| compound | space group | case | experimental value | functional | result |
|---|---|---|---|---|---|
| YB2C2 | P4/mbm | (102) surface | - | DFT (r2SCAN) | surface energy γ 1.9 J m-2 |
| AsTeSe (1 1 1) surface | C2/m, no. 12 | - | - | r2SCAN+rVV10 | surface energy γ 0.3 J m-2 |
| MnNi4 | I4/m | (121) surface | - | the study of adsorption in BEEF-vdW (on RPBE's structures) | BEEF-vdW error estimate for E_ads(O) 0.23 eV |
| Cu2AuAsTe4 | I-42m | (101) surface | - | r2SCAN+rVV10 | surface energy γ 0.4 J m-2 |
| Bi₃TeSe₃ | P2₁/m, no. 11 | - | - | r2SCAN+rVV10 | modulus of rigidity (G) 10 GPa; Young's modulus 27 GPa |
| HfSmF₇ | P2₁, no. 4 | - | - | r2SCAN+rVV10 | V/N 16 Å³ per atom |
| InZn₃AgS₅ (0 1 1̄) surface | P1, no. 1 | - | - | r2SCAN+rVV10 | surface energy γ 0.6 J m-2 |
| Hf₃Si (1 0 1) surface | P4₂/n, no. 86 | - | - | DFT (r2SCAN) | surface energy γ 2.1 J m-2 |
| wurtzite zinc monoxide | - | - | band gap 3.4 eV (wurtzite, 300 K) | QSGW | QSGW direct band gap 4.57 eV |
| A15 SnTa₃ (1 1 0) surface | - | - | - | DFT (r2SCAN) | surface energy γ 2.2 J m-2 |
| stannite CZGeS | I4̄2m, no. 121 | - | - | HSE06+D3 | ΔE_f -0.6 eV/atom |
| AlZn₂CuS₄ | I4̄2m, no. 121 | - | - | DD-r2SCANH with spin-orbit coupling | minimum direct energy gap less the fundamental gap with the dielectric-dependent hybrid DD-r²SCANH 0.00 eV |
| vanadium(IV) sulfide | P6₃/mmc, no. 194 | - | - | r2SCAN+rVV10 | ΔE_f -1.0 eV/atom |
| RaSr11V24O72 | Pm | - | - | DFT (r2SCAN) | ΔE_f -2.8 eV/atom |
| lanthanum metal (1 0 0) surface | Im3̄m, no. 229 | - | - | DFT (r2SCAN) | surface energy γ 0.7 J m-2 |
| Mg2Al2Se4S | P3m1 | - | - | r2SCAN+rVV10 | ΔE_f -1.3 eV/atom |
| Ba₃SiS₅ | Pnma, no. 62 | aluminum substituting for silicon (AlSi) | - | r2SCAN+rVV10, against HSE06's band edges | acceptor level above the VBM 0.79 eV; deepest defect level measured from the nearest band edge 0.79 eV |
| HfSi2O6 | C2/c | - | - | DFT (r2SCAN) | K_0 106 GPa |
| rhodium diarsenide | P2₁/c, no. 14 | - | optical gap 1.15 eV (powder, 298 K, diffuse reflectance) | hybrid DFT (HSE06) | theoretical minimum direct band gap 0.76 eV; theoretical electronic band gap E_g with SOC included 0.67 eV |
| InSc₂Se₄ | Cmcm, no. 63 | - | - | DFT (r2SCAN) | K_0 58 GPa |
| Mg2Si | Fm-3m | - | - | an optimally tuned hybrid (PBE-based) | min. direct gap minus E_g (optimally tuned hybrid DFT) 1.90 eV; tuned short-range exact-exchange mixing parameter 15.7 %; spatial spread of the Wannier orbital on which the hybrid functional is tuned 4.76 Å² |
| ordered MgSe₀.₅S₀.₅ | P4̄m2, no. 115 | - | - | an optimally tuned hybrid with spin-orbit coupling | theoretical VBM–CBM gap 4.9 eV |
| SnPbS₂ | Pmc2₁, no. 26 | - | - | the study of doping limits (r2SCAN+rVV10, against HSE06's band edges) | n-type doping limit below the conduction band minimum -0.02 eV; E_pin(p-type) − E_VBM -0.31 eV |
| HgPd₅As (0 0 1) surface | P4/mmm, no. 123 | - | - | RPBE | DFT-RPBE adsorption energy E_ads of H -0.35 eV |